Calculations on gaseous ZrCl3(OSiMe3) (name: trichloro(trimethylsiloxo)zirconium) with ωB97X-D3(BJ) yield a vibrational zero-point energy of 3.257 eV.
With HSE06 on r2SCAN geometries, we obtain for Ge (Fd-3m) with N on 3.12% of the Ge sites (1.4×10²¹ cm⁻³) (periodic array of neutral dopants, at the undoped r2SCAN lattice, no spin-orbit coupling, conduction band edge taken at L) (remark: not checked against measurements; the band edge that is followed isn't the host's outermost in this method) a calculated undoped host band gap of 0.733 eV.
With r2SCAN, we obtain for an In atom (neighbours O at 2.13, 2.16, 2.26, 2.41 and 2.44 Å; H at 1.89 Å; nearest metal In at 3.25 Å; 1.89 Å from the defect) at interstitial H (charge -1; as H on metal; nearest metals In at 1.9 Å, In at 2.0 Å, Zn at 2.5 Å, Ga at 2.7 Å and Zn at 3.1 Å) in non-crystalline In–Ga–Zn oxide with [In]:[Ga]:[Zn] = 2:2:1 (remark: such values missed their lab check, which had only other elements; a learned potential made the glass; usually not the lowest form at this charge; includes a lasting rearrangement of the glass; the sign means little, as η is near 1) a ¹¹⁵In C_Q of 133 MHz and an asymmetry parameter η of the electric field gradient tensor of 0.98.
With one-shot HSE06 on r2SCAN+rVV10 orbitals and geometries, we obtain for a free-standing rock-salt (Fm-3m) MgO(110) slab with 12 cation layers (bare) (remark: not checked against measurements; the k-mesh can miss a band edge) an Eea relative to the bulk conduction-band edge (mean of both sides) of 0.02 eV.
With HSE06 on r2SCAN geometries, we obtain for an O atom (neighbours Ga at 1.95 Å (which has 5 O), Ga at 2.11 Å (4 O), In at 2.15 Å (5 O), In at 2.22 Å (5 O); 2.49 Å from the defect) at an O vacancy holding two H (charge 0; as two H on metals; the missing O was bonded to 3 In and 1 Ga; nearest metals Ga at 1.9 Å, In at 2.2 Å, In at 2.3 Å, In at 2.5 Å and In at 3.4 Å) in amorphous InGaO_x (In/Ga = 2/1) (remark: such values missed their lab check; a learned potential made the glass; the sign means little, as η is near 1) a NQCC C_Q for ¹⁷O of 1.67 MHz and an asymmetry parameter η of the electric field gradient tensor of 0.92.
With r2SCAN+rVV10, we obtain for the band of the C-C stretch of CH bonded to two C and Ru (the 2nd highest in wavenumber of 4 such; one mode per cell) at the reacting site after the step aniline → NHPh* + H* (aniline dissociates at a bond to H) on bare Ru(0001) (1.0 nm² cell) (remark: not checked against measurements; the product may have lower forms) an IR intensity per cell from the dynamic dipole normal to the surface of 0.3 km/mol.
With PBEsol, we obtain for Y2Ni12P7 (space group P-6) (r2SCAN structure) a product of bulk resistivity and electron mean free path for current along a, with constant mean free path of 60.2 ×10⁻¹⁶ Ω m², a ρ₀λ product along c (constant mean free path approximation) of 14.1 ×10⁻¹⁶ Ω m² and a ρ·λ (constant-MFP model, with ρ taken as 3/Tr σ) of 28.8 ×10⁻¹⁶ Ω m².
With RPBE//PBE0-D3(BJ), we obtain for the gas-phase reaction NHNH → H2 + N2 (remark: not checked against measurements) a ΔrH(298 K) of -185.6 kJ/mol.
With LDA, we obtain for a bilayer of MoSSe (S-Mo-Se from the bottom) on WSe2 midway between AbA BcB and AbA CaC stacking (sites lettered from the bottom, anions in capitals, strained to a common lattice) (remark: not checked against measurements) an energy relative to AbA BcB stacking of 26.39 meV per unit cell, a vertical distance between the nearest atomic planes of adjacent layers of 3.096 Å and a potential step (top vacuum minus bottom vacuum) of 564.0 mV.
Calculations on the transition state in the aqueous cleavage of the Si-F bond of Si(SiH3)3-F (a cluster model of silicon after a halogen's etch) by water (helped by H3PO4) (3 further explicit waters, etchant at 1 mol/L, direct path with no adduct; at this point: Si-O forms, Si-F breaks and 4 H transfers) with ωB97M-V/SMD//B3LYP-D4 yield a Si–F(leaving group) Wiberg bond index of 0.21, a net atomic charge of the silicon centre from intrinsic atomic orbitals of 0.47 e, an IAO-derived partial atomic charge on the F being displaced of -0.62 e and a Wiberg bond order of the Si–O bond being formed of 0.49.
Calculations on the gas-phase reaction e + NbOBr → NbO + Br⁺ + 2e with PBE0-D3(BJ)//ωB97X-D3(BJ) (remark: not checked against measurements) yield an Eth (thermochemical, 0 K) of 15.56 eV.
With PBEsol, we obtain for the polar orthorhombic Pca2_1 phase of ZrO2 with 12.5% of its cations replaced by Y plane by plane in adjacent planes normal to its a axis and 3.12% of its O sites vacant for charge compensation (stress-free, Zr28Y4O62 cell, uniform polarization reversal with oxygen crossing the cation planes, through Pbcm) (remark: the same calculation in r2SCAN+rVV10 missed its lab check; the polar phase is strongly distorted; includes an atom's hop to another site; real films switch at far lower fields) a forward intrinsic coercive field (maximum-slope estimate from the switching path) of 18.1 MV/cm and an intrinsic coercive field for backward switching, from the steepest slope of the energy path of 16.2 MV/cm.
With optB88-vdW//rev-vdW-DF2, we obtain for SiH3SiH2/NiSi2(111) (Si-terminated) (remark: the same calculation in rev-vdW-DF2 missed its lab check) a formation energy w.r.t. SiH4(g) + H2(g) of -0.75 eV.
Calculations on a Zn atom (bonded to 5 O; 3.74 Å from the defect) at an O vacancy (charge 0; the missing O was bonded to 3 In and 1 Zn; nearest metals Zn at 1.8 Å, In at 2.0 Å, In at 2.5 Å, In at 2.7 Å and Zn at 2.8 Å) in amorphous InZnO_x (In/Zn = 1/1) with HSE06 on r2SCAN geometries (remark: such values missed their lab check; a learned potential made the glass) yield a ⁶⁷Zn NQCC (C_Q) of 17.9 MHz.
Calculations on a Fe interstitial defect (Fe_i) in α-aluminum oxide (space group R-3c) (charge -1, spin 1/2, about C1 symmetry, nucleus: Al with 6 O at 1.73 to 2.02 Å, 4.49 Å from the atom with the most spin) with r2SCAN on HSE06 geometries (remark: this charge is never the stable one) yield an aluminum-27 nuclear quadrupole coupling eQV_zz/h of -11.6 MHz and a ∫(ρ↑ − ρ↓) dV over the atom's Voronoi cell of -0.003 electrons.
With r2SCAN+rVV10, we obtain for the band of the Si-O stretch of OH bonded to Si (mixed with the motion of the slab's own bonds; the higher in wavenumber of 2 such; one mode per cell) on 4H-SiC(0001):OH (1 OH per top Si) (1.0 nm² cell) (remark: an idealized termination) a harmonic wavenumber of 948 cm⁻¹ and a harmonic wavenumber ν̃ of the deuterated analogue (D instead of H) of 945 cm⁻¹.